## F-modified MgO(100) (O → 2 F, 11.4 per nm²), initially bare, recoil ejection of Mg from the surface, kick along the outward normal to the Mg atom, which has 5 Mg-F bonds to the surface and lies 0.45 Å below the highest atom, 1.41 nm² cell at 0 K
HSE06 on r2SCAN geometries results
remark: not checked against measurements
energy cost of removing a neutral magnesium atom with all atomic positions fixed: 14.74 eV

## A-type lanthana, Hf-N pair (Hf_{La}–N_{O}), charge +1, spin 1/2, on the O site with 6 La at a mean 2.73 Å, about C1 symmetry, nucleus: La with 6 O at 2.36 to 2.77 Å and 1 N at 2.65 Å, 2.65 Å from the atom with the most spin
r2SCAN on HSE06 geometries results
remark: this charge is never the stable one
Voronoi spin population of the atom: 0.039 electrons

## the aqueous cleavage of the Si-Si bond of SiF2-Si on an edge of a ten-atom cage cut from silicon and capped with H, as on a (100) face (a cluster model of silicon) by F⁻ with NH4⁺, 3 further explicit waters, etchant at 1 mol/L, its parts already together, an alternative to the lowest path found, associative path
ωB97M-V/C-PCM//B3LYP-D4 results
remark: this method missed its lab check; rough, as a constrained structure stands in for a saddle
Gibbs free energy barrier at 25 °C (largest rise from the reactants or any preceding minimum): 52.9 kJ mol⁻¹

## diffusion of sulfur atoms along the Σ9 coincidence-site-lattice symmetric tilt boundary (114)[1-10] in fcc iridium
DFT (r2SCAN) results
remark: this method missed its lab check
Em of the substitutional S–Ir vacancy pair along [1-10]: 1.49 eV
Em of the substitutional S–Ir vacancy pair along [22-1]: 2.78 eV
Em^[1-10] (S interstitial/interstitialcy): 0.93 eV
Em^[22-1] (S interstitial/interstitialcy): 3.45 eV

## monoclinic hafnia, Mg-Sc pair (Mg_{Hf}–Sc_{Hf}), in its lowest form at each charge
DD-r2SCAN results
remark: the pair may not be bound; not checked against measurements
charge-state -3 relaxation volume, Fermi level pinned to the valence band edge: 5.5 Å^3
relaxation volume in charge state -3 with the Fermi level at the conduction band minimum: 1.8 Å^3
rate of change of the formation energy with equibiaxial tensile strain in (001), charge -3, Fermi level at the top of the valence band: -94 meV/%
dE_f/dε (uniaxial stress ∥ [100], tensile ε > 0, q = -3, EF = E_VBM): -150 meV/%

## reaction I2* → 2 I* on Mo/Si-terminated tetragonal MoSi2(110)
harmonic transition-state theory on RPBE//rev-vdW-DF2 results
remark: no saddle, as the path falls straight to the products; a reactant or product has no intact minimum
log10 of the backward rate constant in site⁻¹ s⁻¹ at 300 °C and unit coverages: -2.2

## gas-phase dissociative electron attachment e⁻ + PMe2(OiPr) → PMe(OiPr) + CH3⁻
r2SCAN-D4//ωB97X-D3(BJ) results
remark: not checked against measurements
thermochemical threshold at 0 K: 2.86 eV

## non-crystalline In–Ga–Zn oxide with [In]:[Ga]:[Zn] = 1:4:1, O atom (bonded to 2 Ga and 1 Zn at 1.81 to 2.05 Å), defect-free, quenched sample 8
DFT (r2SCAN) results
remark: such values missed their lab check; a learned potential made the glass
¹⁷O quadrupole coupling C_Q (eQV_zz/h): 4.91 MHz
EFG tensor asymmetry: 0.78

## 4-cation-layer rutile (P42/mnm) GeO2(110) slab in vacuum, 2×1 cell, with 4 HF taken up on each face per 36 Å² cell
LDA on r2SCAN+rVV10 geometries results
remark: not checked against measurements; some molecules are loosely bound and turn easily; sensitive to the arrangement of H
magnitude of the vacuum potential step across the slab: 0.01 eV

## CH2CHCO/Ni(111) adsorption system
r2SCAN+rVV10//rev-vdW-DF2 results
remark: the same calculation in rev-vdW-DF2 missed its lab check
formation energy taking CH4(g), H2O(g) and H2(g) as reference states: 3.58 eV

## the reaction H2* → 2 H* on Ru(10-15) precovered with 2.4 Me-amd per nm², 1.69 nm² cell, Me-amd: N,N'-dimethylacetamidinate
harmonic transition-state theory on RPBE//rev-vdW-DF2 results
remark: any barrier to entering the layer is left out
base-10 logarithm of the reaction probability per incident gas molecule at 300 °C, if not blocked by the layer: -6.4

## wurtzite gallium(III) nitride (space group P6_3mc), Li-Mn pair (Li_{Ga}–Mn_{Ga}), in its lowest form at each charge
DFT (r2SCAN) results
remark: not checked against measurements
lowest principal value of the elastic dipole tensor for q = -1, EF = E_VBM (positive = expansive): -1.6 eV
P2 (principal elastic dipole components ordered P1 ≤ P2 ≤ P3, positive = expansive), q = -1, EF = E_VBM: -0.8 eV
elastic dipole tensor, max. principal value (q = -1, EF at VBM, > 0 for expansion): 3.3 eV

## Au(C3H3N2)2⁻ (aq), linear, singlet, ligand bound by 2 ring N; ligand, in any protonation state: pyrazole
B3LYP-D4/C-PCM with no outer waters results
zero-point energy: 315.0 kJ mol⁻¹
coordination number of gold: 2

## interstitial Au in a-SiN:H with 20 at.% H, charge +1, mean over cells
DFT (r2SCAN) results
remark: the glass is a bond-switching model
Bader charge of gold (Au) at the saddle point of the diffusion hop: 0.21 e
total magnetisation at the diffusion saddle point: 0.0 μ_B
Au nearest-neighbor distance at the top of the migration barrier: 2.01 Å
host strain energy at the saddle point of the hop: 1.58 eV

## monoclinic zirconium dioxide (space group P2_1/c), Ag on the Zr site (Ag_{Zr}), charge 0, spin 1/2, about C1 symmetry, nucleus: Ag with 4 O at 1.94 to 2.01 Å, part of the defect, 3.02 Å from the atom with the most spin
hybrid DFT (HSE06) results
remark: a lower, rearranged state exists
Voronoi spin population of the atom: 0.003 electrons
integrated d spin density inside the atomic PAW sphere: 0.004 electrons

## amorphous In-Ga-O with In:Ga = 1:2, O atom (bonded to 2 In and 2 Ga; 3.36 Å from the defect) at interstitial H (charge +1; as a hydroxyl; nearest metals Ga at 2.4 Å, In at 2.6 Å, In at 2.7 Å, In at 2.9 Å and Ga at 3.1 Å)
DFT (r2SCAN) results
remark: not checked against measurements; a learned potential made the glass; without the cell's charged background, about 0.2 eV higher per unit of positive charge; with the core hole its sign may differ
O 1s binding energy shift in the initial-state approximation, relative to the O mean in the pristine film: -0.04 eV
O 1s binding energy shift in the initial-state approximation, relative to the same atom without the defect: 0.15 eV